{"formula": "4H-SiC grown at T = 1900 °C with anion share 1 and doped with Al to 10^18.85 cm^-3", "xc": "VASP (PBEsol with hybrid band edges)", "log10 of the hole concentration in cm⁻³": 16.51, "log₁₀(compensating charge density/cm⁻³)": 14.98, "chemical potential excess over saturation [eV]": -0.836}